| Compound | Space group | Case | Method | Remark | Surface energy [J/m²] |
|---|---|---|---|---|---|
| Al2Ru3Mo | P4/mmm | (110) slab, 6.3 Å film | PBEsol | doubtful: this method may have relaxed the cell to another structure than the given one | 2.71 |
| YbRu2Si2 | I4/mmm | (100) surface, 8.3 Å film | PET-OMat-S (machine-learned potential) | - | 2.21 |
| AlMg2NaS4 | I-42m | (100) slab, 6.0 Å film | r2SCAN+rVV10 | - | 0.84 |
| Ta9Nb2 | C2/m | (110) surface, 8.9 Å film | LDA | doubtful: it includes the strain energy of another functional's geometry | 2.83 |
| InRbP | C2/m | (010) slab, 6.2 Å film | MACE-MPA-0 (machine-learned potential) | - | 0.37 |
| CaBa4F10 | I4/m | (101) slab, 10.2 Å film | r2SCAN | - | 0.59 |
| Hf2Zr2CN | Cmmm | (100) surface, 15.1 Å film | PET-OMat-S (machine-learned potential) | - | 1.72 |
| Ti4Nb3 | I4/mmm | (001) surface, 11.1 Å film | r2SCAN+D3(BJ) | - | 3.00 |